First-principles data

At the DFT-r2SCAN level, ZrZnSb2 (space group Amm2) shows a magnitude of CQ(Zn) of 10.1 MHz and a highest pure quadrupole resonance frequency of zinc of 2.98 MHz.
According to r2SCAN+rVV10, Au3Bi2Sb (space group Cmcm) has a magnitude of CQ(Sb) of 53.0 MHz and a highest pure quadrupole resonance frequency of antimony of 15.5 MHz.